## Rb2Cr3Se4 (Cm)
r²SCAN+rVV10 results
holes' distance to the next band at their edge: 0.56 eV
electrons' least distance to the next band, among the states near their edge: 0.68 eV
holes' least distance to the next band, among the states near their edge: 0.39 eV

## SrHfN2 (P4/nmm)
DFT-r2SCAN results
holes' distance to the next band at their edge: 0.00 eV
electrons' least distance to the next band, among the states near their edge: 0.70 eV
holes' least distance to the next band, among the states near their edge: 0.00 eV
distance from the electrons' edge to the other spin's: 0.00 eV
distance from the holes' edge to the other spin's: 0.00 eV